DFT results

Formula  Symmetry  Case  Theory  Remark  Result
perovskite Ti3AlC  -  ε_biax = +1.2% in the (001) plane  PBEsol  -  near-Fermi-level density of states (DOS, window half-width ≈ 0.2 eV) 0.608 states/eV per atom; strain-induced change in total energy 4.862 meV atom⁻¹; average in-plane stress (tensile positive) 4.399 GPa
Lu2CrO6  I-42m  -  PET-MAD-S 1.6 (machine-learned potential)  -  volume per atom 12.8 A^3/atom
Al3AsSb2  I-4m2  -  PET-OMat-S+D3(BJ) (machine-learned potential)  -  lowest optical-branch frequency at the BZ center (negative for an imaginary mode) 59.90 cm^-1; mean phonon thermal conductivity κ_ph at a temperature of 300 K 28.48 W/(m·K); basal-plane (⊥ c) lattice thermal conductivity at T = 300 K 31.37 W/(m·K); mean κ_lat of the monoisotopic crystal at T = 300 K 28.93 W/(m·K)
Mg3BN3  P4/mmm  -  HSE06  -  m_e* 0.32 m0
LuMoO4Cl  P-1  ε_biax = +1% in the (001) plane  r2SCAN  -  longest Cl–X distance (X = first-shell neighbor) 2.687 Å; lattice strain perpendicular to the (001) planes -0.848 %
Sc3W2Se  Immm  -  r2SCAN+SOC  -  volume per atom 20.0 A^3/atom
Ga2AlAs3  P-3m1  -  HSE06  -  calculated VBM–CBM gap 0.00 eV
τ-MnAl  P4/mmm  ε_biax = -1.6% in the (110) plane  HSE03  doubtful; without LO-TO splitting  highest-frequency Γ mode without LO–TO splitting 278 cm^-1
WV2C3  Cm  -  r2SCAN  -  ΔH_f -0.20 eV atom⁻¹
ZrSc3Mo6Cr2  R3m  -  PBEsol  without LO-TO splitting  highest-frequency Γ mode without LO–TO splitting 329 cm^-1
γ-TiCu  -  ε_biax = +1.2% in the (100) plane  r2SCAN  -  near-Fermi-level density of states (DOS, window half-width ≈ 0.2 eV) 0.591 states/eV per atom; mean Fermi speed 3.906 10⁵ m/s; strain-induced change in total energy 2.353 meV atom⁻¹; average in-plane stress (tensile positive) 2.045 GPa
anti-CdI2-type Ti2O  -  -  PBEsol+DMFT  -  maximum dynamically screened moment of a d shell in the paramagnetic state 0.076 μB; maximum instantaneous local moment of a d shell 1.575 μB; quasiparticle mass renormalisation 1.219